Simulation summary

With r²SCAN, we obtain for orthorhombic Bi₂TaYO₈ (Immm) (remark: doubtful: the cells may differ in a second way, such as a distortion that only some of them made, so their differences needn't come from the stated change) an energy relative to the Cmmm order of -8.710 meV/atom.

With LDA, we obtain for orthorhombic PtZn₂O₄ (Imma) (Imma chemical order, 46% hetero-pairs) an energy relative to the Cmmm order of 223.8 meV/atom.

With PET-OMat-S (machine-learned potential), we obtain for orthorhombic Mo₄W₄Nb₃Ta₃ (Amm2) (Amm2 chemical order, 50% hetero-pairs) an energy relative to the Cmmm order of 0.568 meV/atom.

Calculations on orthorhombic Ga₂SbAs (Pmn2₁) with MACE-MPA-0 (machine-learned potential) (remark: doubtful: a label or description may not fit the structure that was computed) yield an energy relative to the Cmmm order of 19.04 meV/atom.

With MACE-MPA-0 (machine-learned potential), we obtain for tetragonal nickel niobate (P-42₁m) an energy relative to the Cmmm order of -10.14 meV/atom.

Calculations on orthorhombic Ca₃BaS₄ (Cmmm) (chemically ordered, P2/m) with PBEsol yield an energy relative to the Cmmm order of 0.000 meV/atom.